Calculated properties

tetragonal Au5Cu4 in I4/mmm by SG4 => computed band gap Eg 0.0 eV